When an O atom (bonded to 1 In and 2 Ga; 3.92 Å from the defect) at an O vacancy holding one H (charge -1; as H on metal; the missing O was bonded to 1 In and 2 Ga; nearest metals In at 1.8 Å, Ga at 2.0 Å, Ga at 2.2 Å, Ga at 3.3 Å and Ga at 3.5 Å) in amorphous ternary oxide containing indium and gallium in a mole ratio of 1 to 5 is calculated with LAK on r2SCAN geometries (remark: such values missed their lab check; a learned potential made the glass; metals trap two of the electrons, and in HSE06 such forms are almost never as stable as charge +1), the quadrupole coupling C_Q of ¹⁷O is 4.59 MHz. When a C atom (bonded to 2 H and 2 C; one of 2 alike) of intact adsorbed butanal on a-HfO2 functionalized with OH at 6.7 groups/nm² (at a coverage of 0.84/nm²) is calculated with r2SCAN ΔSCF on r2SCAN+rVV10 geometries (remark: not checked against measurements; one small patch, and a learned potential made the glass; a bond of the surface opens), the core-level C 1s binding-energy shift (relative to C bonded to 2 H and 2 C in gaseous butanal, a mean over 2 such atoms) is -1.59 eV, the initial-state part of the C 1s shift (relative to C bonded to 2 H and 2 C in gaseous butanal, a mean over 2 such atoms) is -0.48 eV and the final-state (screening) part of the C 1s shift (relative to C bonded to 2 H and 2 C in gaseous butanal, a mean over 2 such atoms) is -1.11 eV. We ran harmonic transition-state theory on rev-vdW-DF2 on the reaction MoI4* + H* → MoI3* + HI* on Si-terminated hexagonal MoSi2(10-11) (remark: this method missed its lab check on barriers; the surface itself rearranges; the path's real top is probably higher; only an estimate, as no saddle converged; further bonds break past the saddle) and found that its log10 of the forward rate constant in s⁻¹ (200 °C, per site at unit coverages) is 1.7, its log10 of the forward rate constant in s⁻¹ (300 °C, per site at unit coverages) is 3.9, its log10 of the forward rate constant in s⁻¹ (400 °C, per site at unit coverages) is 5.4 and its log10 of the backward rate constant in s⁻¹ (300 °C, per site at unit coverages) is 12.2. When the vacancy–Be complex (V_N–Be_B) in cubic BN (F-43m) (ground-state configuration in each charge state) is calculated with DD-r2SCAN (remark: not checked against measurements), the relaxation volume (charge +1, Fermi level at the valence band top) is 3.4 Å³, the relaxation volume (charge +1, Fermi level at the conduction band bottom) is 4.0 Å³, the slope of the formation energy with tensile biaxial strain in the (001) plane (charge +1, Fermi level at the valence band top) is -136 meV/%, the slope of the formation energy with tensile strain under uniaxial stress along [110] (charge +1, Fermi level at the valence band top, minimum over orientations) is -97 meV/% and the slope of the formation energy with tensile strain under uniaxial stress along [110] (charge +1, Fermi level at the valence band top, maximum over orientations) is -41 meV/%. When migration of the Sc_Ga–V_Ga pair in zincblende GaAs (path: the lowest for long-range travel, charge -3) is calculated with r²SCAN (remark: a rival form or path lies close; this method missed its lab check), the lowest principal value of the saddle's elastic dipole less the ground state's orientation average (positive if it expands the crystal) is -5.2 eV, the middle principal value of the saddle's elastic dipole less the ground state's orientation average (positive if it expands the crystal) is 0.7 eV and the highest principal value of the saddle's elastic dipole less the ground state's orientation average (positive if it expands the crystal) is 3.9 eV. We ran r2SCAN ΔSCF on an In atom (with a share of the trapped electrons; neighbours O at 2.13, 2.18, 2.18 and 2.31 Å; nearest metal In at 2.78 Å; 2.52 Å from the defect) at interstitial H (charge -1; as a hydroxyl; nearest metals In at 2.5 Å, In at 2.5 Å, In at 2.7 Å, Zn at 2.8 Å and In at 2.9 Å) in amorphous ternary oxide containing indium and zinc in a mole ratio of 1 to 1 (remark: not checked against measurements; a learned potential made the glass; it may ionize in a larger cell; metals trap two of the electrons, and in HSE06 such forms are almost never as stable as charge +1; without the cell's charged background, about 0.2 eV higher per unit of positive charge) and found that its core-level In 3d binding-energy shift (relative to its element's mean in the defect-free film) is -0.34 eV. We ran r2SCAN ΔSCF on r2SCAN+rVV10 geometries on a surface Zn atom (bonded to 3 O, and to O of the adsorbate; 1.4 Å below the adsorbate-free surface's top heavy atom) beside the adsorbed product of the step O-InEt2* + H2O → O-InEt(OH)* + C2H6 (earlier: InEt3 binds at O-H and loses Et as C2H6) on hydroxyl-covered wurtzite-type ZnO(0001) bearing 5.6 bridge-bonded OH groups per square nanometer (at a coverage of 0.92/nm²) (remark: its lab check passed, but had no case like this; the slab has an unscreened polarization field; the slab's own field lowers the top's lines by roughly 0.2 eV against the substrate's; its calibration, in a metal, may not carry over; the product may have lower forms) and found that its core-level Zn 2p3/2 binding energy (from the vacuum level of the adsorbate-free surface, calibrated to one measured line) is 1023.99 eV. When the surface reaction CH3CH2I_ads → C2H5_ads + I_ads on Ru(0001) with 2.9 × 10¹⁴ cm⁻² of preadsorbed CH2CHCH2 (cell cross-section 1.02 nm^2) is calculated with optB88-vdW//rev-vdW-DF2 (remark: not checked against measurements), the reaction energy (each species adsorbed separately) is -1.50 eV. When F⁻-assisted H2O2 oxidation of the Si–H bond in SiF3-H in water (3 extra explicit H2O, preassociated etchant at 1 mol/L, multistep oxidation) is calculated with ωB97M-V/SMD//B3LYP-D4 (remark: this method missed its lab check), the electronic energy of the reactant complex relative to the separated reactants is -27.5 kJ/mol, the electronic energy of the first intermediate relative to the separated reactants (adduct) is -36.6 kJ/mol, the electronic energy of the second transition state relative to the separated reactants (Si-O forms and H transfer) is -23.0 kJ/mol, the electronic energy of the second intermediate relative to the separated reactants (adduct) is -55.4 kJ/mol, the electronic energy of the third transition state relative to the separated reactants (Si-O breaks) is -32.8 kJ/mol and the electronic energy of the third intermediate relative to the separated reactants (adduct) is -53.2 kJ/mol. When gaseous Sb(NHMe)3 (name: tris(methylamido)antimony) is calculated with PBE0-D3(BJ)//ωB97X-D3(BJ) (remark: not checked against measurements), the vertical ionization energy is 7.76 eV and the adiabatic ionization energy is 7.38 eV. We ran harmonic transition-state theory on RPBE//rev-vdW-DF2 on the reaction H2O* + O* → 2 OH* on Ru/Si-terminated CsCl-type RuSi(110) precovered with 14.4 Si per nm² (cell cross-section 0.97 nm^2) (remark: the surface itself rearranges; an adsorbed state may be short-lived) and found that its log10 of the backward rate constant in s⁻¹ (300 °C, per site at unit coverages) is 1.7. When the Sn–N complex (Sn_In–N_O) in bixbyite In2O3 (charge +1, spin 1/2, on the In site with 6 O at a mean 2.18 Å, about C1 symmetry, nucleus: In with 5 O at 2.13 to 2.33 Å and 1 N at 2.22 Å, 2.22 Å from the atom with the most spin) is calculated with DD-PBE0 on HSE06 geometries, the net spin on the atom (in its Voronoi cell) is -0.005 electrons. We ran rev-vdW-DF2 on a single Sn-for-Si substitution 5.0 Å under the mixed Ni–Si termination of NiSi(010) (crystal axes b, a, c in order of increasing length) and found that its height of Sn above the clean surface's top atoms is -4.89 Å, its displacement of Sn from the lattice site is 0.13 Å, its distance from Sn to the nearest Ni is 2.46 Å, its distance from Sn to the nearest Si is 2.80 Å, its Bader charge of Sn is 0.55 e and its largest displacement of a host atom is 0.28 Å. When the reaction HI* → H* + I* on Rh(111) precovered with 2.5 Me-amd per nm² (1.57 nm² cell, Me-amd: N,N'-dimethylacetamidinate) is calculated with harmonic transition-state theory on RPBE//rev-vdW-DF2 (remark: the saddle is mainly another motion than the bond's breaking), the log10 of the backward rate constant in s⁻¹ (300 °C, per site at unit coverages) is -5.0. We ran r2SCAN+rVV10 on an individual Mg adatom at the Zn(0001) B-step with triangular microfacets and found that its energy at the step's foot relative to the terrace is -0.883 eV. We ran TASK on a near-interface oxygen interstitial in a-HfO2/ML-MoS2 (0.0 Å into the monolayer MoS2 from interface 2, bonded to 1 Hf + 1 S at charge 0, bonded to 1 Hf + 1 S at charge -2) (remark: one site in one model; one charge is only metastable; includes a wider rearrangement of the stack; not converged with the cell's size; the same calculation in HSE06 missed its lab check) and found that its transition level above valence band of monolayer MoS2 (0/-1) is 1.97 eV, its transition level above valence band of monolayer MoS2 (0/-2) is 2.03 eV and its transition level above valence band of monolayer MoS2 (-1/-2) is 2.10 eV. When a Zn atom (bonded to 4 O; 2.49 Å from the defect) at an O vacancy with one H 4.2 Å away (charge -1; as H on metal; the missing O was bonded to 2 In and 2 Zn; the metals nearest to the vacant site are In at 1.6 Å, Zn at 2.0 Å, Zn at 2.5 Å, In at 3.1 Å and Zn at 3.3 Å) in amorphous In-Zn oxide (In:Zn = 1:2) is calculated with HSE06 on r2SCAN geometries (remark: such values missed their lab check; a learned potential made the glass; it may ionize in a larger cell; metals trap two of the electrons, and in HSE06 such forms are almost never as stable as charge +1), the quadrupole coupling C_Q of ⁶⁷Zn is 21.0 MHz. When the band of the Ru-C stretch of CH bonded to two C and Ru (2 modes per cell) at the reacting site after the step N-H* + RuCp2 → N-Ru(C5H5)* + CpH on (0001) face of beta-Si3N4 carrying 6.0 NH2 sites and 6.0 NH sites per nm² (supercell cross-section 1.5 nm²) is calculated with PBEsol (remark: such values missed their lab check in r2SCAN+rVV10; the product may have lower forms; less sure, as it couples to atoms that were held), the harmonic wavenumber (intensity-weighted mean) is 457 cm-1. We ran optB88-vdW//rev-vdW-DF2 on H2O* on O-precovered Ir(211), 9.1 O nm⁻² (cell cross-section 1.09 nm^2) (remark: the same calculation in rev-vdW-DF2 missed its lab check on clean surfaces; the layer has a lower arrangement that the search missed; the search may have missed a lower arrangement of the layer) and found that its adsorption energy (negative if bound) is -1.02 eV and its change in adsorption energy from the clean surface (positive if weaker) is -0.31 eV. We ran binary-encounter-Bethe (BEB) theory on G0W0 levels//ωB97X-D3(BJ) on gaseous IrH2F (name: fluorodihydridoiridium) (remark: not checked against measurements) and found that its total electron-impact ionization cross section at 10 eV is 0.0574 Å², its total electron-impact ionization cross section at 12 eV is 0.591 Å², its total electron-impact ionization cross section at 15 eV is 1.56 Å², its total electron-impact ionization cross section at 20 eV is 3.58 Å², its total electron-impact ionization cross section at 30 eV is 6.18 Å² and its total electron-impact ionization cross section at 50 eV is 8.24 Å². We ran PBE0-D3(BJ)//ωB97X-D3(BJ) on the gas-phase reaction Hf(MeCp)2(CH3)2 + HOSiH2OSiH2OH → Hf(OSiH2OSiH2OH)(MeCp)2(CH3) + CH4 (path: direct proton transfer from the second OH; second reactant: a molecular model of a pair of neighbouring silanols; surface modeled: silica) (remark: not checked against measurements) and found that its transition-state enthalpy at 298 K (relative to the separated reactants, singlet path, step 2 of 2) is -126.8 kJ/mol. We ran binary-encounter-Bethe (BEB) theory on G0W0 levels//ωB97X-D3(BJ) on gaseous Sn(tBu)(NMe2)3 (name: (tert-butyl)tris(dimethylamido)tin) (remark: not checked against measurements) and found that its total electron-impact ionization cross section at 8 eV is 0.0962 Å², its total electron-impact ionization cross section at 10 eV is 1.20 Å², its total electron-impact ionization cross section at 12 eV is 2.75 Å², its total electron-impact ionization cross section at 15 eV is 6.80 Å², its total electron-impact ionization cross section at 20 eV is 16.4 Å² and its total electron-impact ionization cross section at 30 eV is 30.1 Å². When the water-phase oxidation of Ge-H in the SiGe model cluster Ge(SiH3)3-H by H2O2 with NH3 (one-step oxidation mechanism, with 3 additional explicit waters, etchant as a preformed complex at 1 M) is calculated with ωB97M-V/C-PCM//B3LYP-D4 (remark: this method missed its lab check; B3LYP-D4 and ωB97M-V disagree, so the saddle may be misplaced; probably too high, as this functional overestimates saddles with a long O-O bond; ωB97M-V's barriers for Ge and SiGe are far above those from measured etch rates), the Gibbs energy barrier at 25 °C (largest rise from the reactants or any minimum reached first) is 166.9 kJ/mol and the log10 of the Eyring rate per bond in s⁻¹ (25 °C, 1 mol/L of preassociated etchant) is -16.4. We ran HSE06 on r2SCAN geometries on an O atom (neighbours Ga at 1.84 Å (which has 4 O), In at 2.12 Å (6 O), In at 2.15 Å (5 O); 3.04 Å from the defect) at interstitial H (charge -1; as H on metal; nearest metals In at 1.7 Å, In at 2.7 Å, In at 2.9 Å, In at 3.3 Å and In at 3.4 Å) in amorphous ternary oxide containing indium and gallium in a mole ratio of 2 to 1 (remark: such values missed their lab check; a learned potential made the glass; usually not the lowest form at this charge; includes a lasting rearrangement of the glass) and found that its quadrupole coupling C_Q of ¹⁷O is 5.19 MHz and its field-gradient asymmetry η is 0.41.